DFT results

| formula | symmetry | system | functional | remark | result |
|---|---|---|---|---|---|
| cubic lithium tantalum ruthenium silicide (LiTaRuSi) | #216 | (110) face, thickness t = 14.8 Å | r2SCAN-L | - | E_vac − E_F 3.55 eV |
| monoclinic copper titanium telluride (Cu₂TiTe₃) | #11 | 2D form, 1L nanosheet | r2SCAN+D3(BJ) | - | average nearest-neighbor distance 2.586 Å; height difference Δz between the highest and lowest atoms 3.712 Å; lattice parameter a 3.842 Å; unit-cell parameter b 11.11 Å |
| orthorhombic MgInBi intermetallic | #62 | (010) face, thickness t = 10.0 Å | PBEsol | - | E_vac − E_F 3.86 eV |
| orthorhombic Mg₅PdZn₂ intermetallic | #69 | - | HSE03 | - | density of states within about 0.4 eV of the Fermi energy 0.288 states/eV per atom |
| tetragonal W₄CoCuAl₁₀ intermetallic | #123 | - | PET-OMat-S (machine-learned potential) | - | formation energy per atom -0.10 eV atom⁻¹ |
| orthorhombic hafnium palladium silicide (HfPdSi) | #62 | Ta-for-Hf substitution, sublattice concentration 1/16 | PBEsol | - | substitution energy 1.11 eV |
| orthorhombic GaAl₄Sb₃Se₃ | #25 | - | PET-OMat-S (machine-learned potential) | - | formation energy per atom -0.43 eV atom⁻¹ |
| nickel bismuth fluoride (NiBi₂F₈) | - | Pb-for-Bi substitution in a sheet, sublattice concentration 1/6 | r2SCAN+rVV10 | not the ground state | total spin moment m_s of the cell 7 μ_B; largest local spin magnetic moment μ_spin 1.804 μ_B |
| rhombohedral Cu₂TeBr₆ | #148 | 2D form, 1L nanosheet | r2SCAN+D3(BJ) | - | cleaving energy 0.25 J m⁻² |
| Co2Ni3Cu | P-3m1 | - | EAM (force field) | - | elastic modulus C44 65.01 GPa; Poisson's ratio ν_H in the Hill approximation 0.309; longitudinal wave speed c_L in a polycrystal 5.529 km/s; polycrystalline transverse sound velocity 2.908 km/s; Debye temperature from elastic wave velocities 433.6 K |
| tetragonal Ta₈Ru intermetallic | #139 | (100) face, thickness t = 9.7 Å | HISS | doubtful: it includes the strain energy of another functional's geometry | surface energy 3.23 J m⁻² |
| monoclinic strontium copper tantalum sulfide (SrCuTaS₄) | #11 | - | PBEsol | - | Debye temperature from elastic wave velocities 151.3 K |
| In2GaBAs4 | Pmm2 | neutral As-on-In antisite, 32-atom cell | PBEsol | - | calculated energy gap between occupied and unoccupied states 0.000 eV |
| orthorhombic perovskite InBiO₃ | #33 | - | HLE16 | - | calculated band gap 3.70 eV |
| hexagonal Au₇Al₃ intermetallic | #186 | neutral missing Au atom (7-fold site), 40-atom simulation cell | r2SCAN | - | density of states within about 0.4 eV of the Fermi energy 0.274 states/eV per atom |
| tetragonal magnesium copper gold oxide (Mg₈CuAuO₁₀) | #83 | - | MACE-MPA-0 (machine-learned potential) | - | volume per atom 10.1 A^3/atom |
| cubic Pd₂AuBi intermetallic | #225 | - | r2SCAN | - | calculated band gap 0.00 eV |
| tetragonal Zr₂Co₂Sn intermetallic | #127 | - | PET-OMat-S (machine-learned potential) | - | volume per atom 17.1 A^3/atom |
| tetragonal Hf₄RhAu intermetallic | #123 | - | PBEsol | - | density of states within about 0.4 eV of the Fermi energy 0.599 states/eV per atom |
| UAu2 | P6/mmm | (10-10) surface, 8.3 Å film | PBEsol | not the ground state | surface energy 1.72 J m⁻² |
| α-FeSO₄ | - | neutral missing Fe atom, 36-atom simulation cell | N12 | - | calculated largest energy gap near the Fermi level 0.223 eV; calculated energy gap between occupied and unoccupied states 0.000 eV |
| Co2PtRh12 | I4/m | - | r2SCAN | - | volume per atom 13.6 A^3/atom |
| trigonal cesium indium vanadium chloride (CsInVCl₆) | #149 | (112̄0) face, thickness t = 13.0 Å | HISS | not the ground state | largest local spin magnetic moment μ_spin 2.640 μ_B |
| monoclinic ordered In₀.₂₅Ga₀.₇₅Te₀.₂₅Se₀.₇₅ | #8 | 2D form, 1L nanosheet | r2SCAN+D3(BJ) | - | electron effective mass m* 0.17 m_e |